monoclinic gadolinium oxide [C2/m] (-1.2% isotropic strain within the (001) plane) was studied in GGA-PBEsol, where its longest distance from Gd to its first shell of neighbours equals 2.707 Å and its strain normal to the (001) plane equals 0.784 %.
Within GGA-PBE, GdFePt [Imma] is found to have a longest distance from Gd to its first shell of neighbours of 3.330 Å.
Within GGA-PBEsol, GdGa [Cmcm] (+1% biaxial strain in the (001) plane) is found to have a longest distance from Gd to its first shell of neighbours of 3.192 Å and a strain normal to the (001) plane of -0.816 %.
Within GGA-PBE, GdNi [Cmcm] is found to have a longest distance from Gd to its first shell of neighbours of 3.003 Å.
GdPd [Cmcm] (under uniaxial strain of -1.5% in the [010] direction) was studied in GGA-PBEsol, where its longest distance from Gd to its first shell of neighbours equals 2.990 Å and its mean transverse strain equals 0.559 %.